a-HfO2 with OH coverage of 6.7 nm⁻², surface Hf atom (bonded to 6 O, and to 2 O of the adsorbate; 3.1 Å below the adsorbate-free surface's top heavy atom) beside reacted tBuCOOH (split into C5H9O2 (on Hf) and H (on O)), adsorbed at an areal density of 0.84/nm² / HSE06 ΔSCF on r2SCAN+rVV10 geometries (remark: its lab check passed, but had no case like this; one small patch, and a learned potential made the glass; other products may be lower; less sure for a transition metal in a compound) / core-level Hf 4f7/2 binding-energy shift (relative to the substrate's own line): 0.43 eV
Cu [Fm-3m], Ru on Cu's site at the 1/2⟨110⟩ edge dislocation, Burgers vector 1/2⟨110⟩, line along ⟨112⟩, glide plane (111), one defect per 8.7 Å of line / RPBE on PBEsol geometries (remark: the same calculation in r2SCAN missed its lab check) / binding energy to the dislocation (positive if they attract): -0.01 eV
hydroxylated ZrO2(-111) in the monoclinic phase, with 4.5 bridging OH/nm², reaction [C4H9S]* + HfCl4 → Cl* + [C4H9S]HfCl3 at a full inhibitor layer of butanethiol (bound by BuSH + OH* → C4H9S* + H2O; 3.0 per nm²), less one molecule per cell,, cell footprint 1.33 nm² / ωB97M-V//r2SCAN+rVV10 (remark: not checked against measurements; from a constrained structure, not a true saddle; the products lie above the transition state; the top may be a constrained point on the way into the layer) / transition-state energy (relative to the separated reactants): -1.35 eV
amorphous In2O3, In atom (with a share of the trapped electrons; neighbours O at 2.08, 2.13, 2.17 and 2.59 Å; nearest metal In at 2.89 Å; 1.43 Å from the defect) at an O vacancy holding one H (charge -1; as H on metal; the missing O was bonded to 3 In; nearest metals In at 1.4 Å, In at 1.9 Å, In at 2.3 Å, In at 3.1 Å and In at 3.8 Å) / r²SCAN (remark: a learned potential made the glass; metals trap two of the electrons, and in HSE06 such forms are almost never as stable as charge +1) / gain of s electrons in the atom's sphere (relative to the same atom without the defect): 0.10